Simulation summary

compound  symmetry  case  theory  remark  result  experiment
monoclinic B2 Ba2 Ni1 O6  C2/m  -  HSE06  -  calculated electronic band gap 4.8 eV  -
tetragonal La1 Pd2 Y1  P4/mmm  Ag_{Pd}, 1 out of 16  r2SCAN  -  energy of substitution 1.1 eV  -
tetragonal Ru2 Ti3 W1  P4/mmm  -  r2SCAN  -  formation energy -0.5 eV atom⁻¹  -
Hf2Ti3Nb3C4  P3m1  P substituting for C (site 3 of 4), 1 in 16  r²SCAN+rVV10+SOC  doubtful: it includes the strain energy of another functional's geometry  energy of substitution 1.2 eV  -
Bi1 Si1 Te3  -  Te_{Bi}[0] in a sheet, 30-atom simulation cell  HSE06  -  CBM depth below vacuum 4.0 eV  -
Y3Fe7Co2  C2/m  Ir substituting for Co, 1 in 6  PBEsol  -  average DOS within approximately ±0.4 eV of the Fermi level 1.081 states/eV per atom; near-EF spin polarization -24.48 %; net spin magnetization integrated over the cell 42.98 Bohr magnetons; maximum site-projected spin moment 1.984 Bohr magnetons  -
tetragonal S2 Se1 Te1 Zn4  I-4  S_{Se}[0], relative to the pure elements, supercell of 32 atoms  r2SCAN  -  E_form -0.2 eV  -
tetragonal Mo1 Nb14 Ta1  P4/mmm  V_{Nb}[0] (site 1 of 5), relative to the pure elements, supercell of 32 atoms  PBEsol  -  E_form 3.0 eV  -
rhombohedral Se3 Si1 Te3 Y8  R-3m  Te_{Se}[0], relative to the pure elements, supercell of 30 atoms  HSE06  doubtful: it includes the strain energy of another functional's geometry  E_form 1.1 eV  -
NbVB  I4/mmm  (100) surface, 8.2 Å film  r2SCAN  -  electron work function 4.0 eV  -
Hf6In2N  P-3m1  (0001) surface, 15.3 Å film  r2SCAN  -  average DOS within approximately ±0.2 eV of the Fermi level 1.017 states/eV per atom  -
tetragonal Cu1 Mg4 Pd5  P4/mmm  Au_{Pd} (next to 4 Cu, 4 Mg and 6 Pd), 1 out of 20  r²SCAN+D3(BJ)-ATM  -  average DOS within approximately ±0.4 eV of the Fermi level 0.288 states/eV per atom  -
Cu3Au-type Pt3In  -  Al_{Pt}, 1 out of 24  r2SCAN  -  cell parameter a 4.014 angstrom; average of the 12 shortest interatomic distances from the doping site 2.802 angstrom; volumetric strain based on volume per atom -0.034 %  -
rhombohedral Al5 Ir1 Ni2 Rh2  R3m  Si_{Al} (next to 1 Ir, 1 Ni and 6 Rh), x_Si = 5%  HSE06  -  average DOS within approximately ±0.4 eV of the Fermi level 0.272 states/eV per atom  -
V3B2  P4/mbm  In substituting for V (6-fold site), 1 in 18  r²SCAN+SOC  -  energy of substitution 5.1 eV  -
orthorhombic La3 O1 Zn1  Imma  La_{Zn}[0], relative to the pure elements, supercell of 30 atoms  PET-OMat-S (machine-learned potential)  -  E_form 1.0 eV  -
rhombohedral Co3 Fe3 Ni1  R3m  -  r2SCAN  -  formation energy 0.0 eV atom⁻¹  -
tetragonal Cu1 O1  I4/m  V_{Cu}[0], 32-atom simulation cell  r2SCAN  -  average DOS within approximately ±0.4 eV of the Fermi level 0.501 states/eV per atom  -
triclinic As2 O1 S2  P1  As_{i}[0], relative to the pure elements, supercell of 30 atoms  r²SCAN+rVV10  -  E_form 2.0 eV  -
trigonal O6 Pb1 Sr1 Te1  P312  -  r2SCAN  -  cell parameter a 5.460 angstrom; c-axis length 5.319 angstrom  -
tetragonal La4 Pt1  I4/m  Zn_{Pt}, 1 out of 5  SOGGA  -  average DOS within approximately ±0.4 eV of the Fermi level 1.243 states/eV per atom  -
Ag5Cu4  Fmmm  (010) surface, 8.1 Å film  PBEsol  -  surface energy per unit area 1.3 J/m²  -
(1 0 0)-oriented tetragonal Sb1 Sr2 surface  I4/mmm  4.9-Å-thick slab  HSE03  -  CBM depth below vacuum 2.1 eV  -
hexagonal ordered Mg0.625Zn0.375  P63/mcm  Al_{Zn}, 1 out of 12  PBEsol  -  average DOS within approximately ±0.4 eV of the Fermi level 0.361 states/eV per atom  -
monoclinic ordered Al2Te2.5S0.5  Cm  -  PBEsol  -  me* 0.32 m_e  -
Hf3Rh4In  R-3m  neutral Hf vacancy (8-fold site), 32-atom cell, from the pure elements  PET-OMAD-S (machine-learned potential)  -  E_form 2.5 eV  -
SrPt3Ga2  P6/mmm  -  PBEsol  doubtful  average DOS within approximately ±0.4 eV of the Fermi level 0.237 states/eV per atom  -
orthorhombic Al2 Ga3 In2 Sb7  Imm2  V_{Ga}[0] (site 3 of 3), relative to the pure elements, supercell of 28 atoms  LDA  -  E_form 2.3 eV  -
tetragonal Be2 Cu1 Ga1 Te4  I-42m  Sb_{Te}, 1 out of 16  HSE06  doubtful: it includes the strain energy of another functional's geometry  energy of substitution 1.5 eV  -
(0 1 0)-oriented monoclinic Cu2 S5 Sr2 U1 surface  C2/m  5.9-Å-thick slab  HSE06  -  maximum site-projected spin moment 2.296 Bohr magnetons  -
(0001)-oriented rhombohedral Al4 Ir3 surface  R-3m  6.7-Å-thick slab  r²SCAN+rVV10+SOC  -  surface energy per unit area 2.0 J/m²  -
orthorhombic O2 Si1  P212121  Mg_{Si} (site 2 of 2), 1 out of 16  HSE06  -  calculated maximum gap around the Fermi energy 5.424 eV; calculated occupied-unoccupied gap 0.765 eV; net spin magnetization integrated over the cell 2 Bohr magnetons; maximum site-projected spin moment 0.390 Bohr magnetons  undoped O2 Si1 (phase not stated): band gap = 9.0 eV (indirect)